According to rev-vdW-DF2, IrI* → Ir* + I* on the Si-terminated IrSi(011) surface (b < a < c setting) has a breaking Ir-I bond distance at the TS of 3.79 Å, a ν‡ (magnitude of the imaginary frequency, fixed slab) of 25 cm⁻¹, a q_Bader(ads) at the TS of -1.26 e and a ZPE difference between transition state and initial state of -0.01 eV.